Simulation summary

polar orthorhombic (Pca21) ZrO2 with Sr on 3.12% of the cation sites, compensating vacancies on 1.56% of the O sites and uncompensated vacancies on 3.12% of the O sites, stress-free, one quasi-random Zr31SrO61 cell, single domain, axis 1 the long one and 3 along the polarization as counted from fluorite by r2SCAN+rVV10 (remark: not checked against measurements) => piezoelectric constant e33 -1.89 C/m², piezoelectric constant e31 -1.17 C/m², piezoelectric constant e32 -1.78 C/m², piezoelectric constant e15 -0.16 C/m², piezoelectric constant e24 0.66 C/m²
wurtzite-structure GaN containing 25 at.% strontium and 25 at.% titanium relative to total cations, stress-free, one quasi-random Ga24Sr12Ti12N48 cell, single domain by PBEsol (remark: not checked against measurements) => piezoelectric constant e33 1.22 C/m², piezoelectric constant e31 -0.34 C/m², piezoelectric constant e15 -0.27 C/m², piezoelectric constant e31,f of a clamped film -0.95 C/m²
lanthanum- and scandium-doped Pca2_1 ZrO2 with the two dopants on 3.12% and 3.12% of the cation sites respectively and 1.56% of the O sites vacant for charge compensation, stress-free, one quasi-random Zr30LaScO63 cell, single domain, axis 1 the long one and 3 along the polarization as counted from fluorite by r2SCAN+rVV10 (remark: not checked against measurements) => piezoelectric constant e33 -1.65 C/m², piezoelectric constant e31 -1.52 C/m², piezoelectric constant e32 -2.02 C/m², piezoelectric constant e15 -0.24 C/m², piezoelectric constant e24 0.65 C/m²
polar orthorhombic (Pca21) ZrO2 with Nd on 6.25% of the cation sites and compensating vacancies on 1.56% of the O sites, (111) film at -2% biaxial strain, one quasi-random Zr30Nd2O63 cell, single domain, axis 1 the long one and 3 along the polarization as counted from fluorite by r2SCAN (remark: not checked against measurements; functionals disagree widely) => piezoelectric constant e33 -1.48 C/m²
wurtzite-structure GaN containing 8.33 at.% calcium and 8.33 at.% silicon relative to total cations, (0001) film at 0% biaxial strain, one quasi-random Ga40Ca4Si4N48 cell, single domain by r2SCAN (remark: not checked against measurements) => piezoelectric constant e33 0.73 C/m², piezoelectric constant e31 -0.37 C/m², piezoelectric constant e15 -0.31 C/m², piezoelectric constant e31,f of a clamped film -0.59 C/m²
Hf0.25Zr0.75O2:Si (Pca2₁, Si on 6.25% of cation sites), stress-free, one quasi-random Zr23Hf7Si2O64 cell, single domain, axis 1 the long one and 3 along the polarization as counted from fluorite by HSE06 (remark: not checked against measurements; the polar phase is strongly distorted; a more distorted form of the stress-free polar phase is lower) => piezoelectric constant e33 -2.28 C/m², piezoelectric constant e31 -2.94 C/m², piezoelectric constant e32 -1.70 C/m², piezoelectric constant e15 -0.62 C/m², piezoelectric constant e24 0.70 C/m²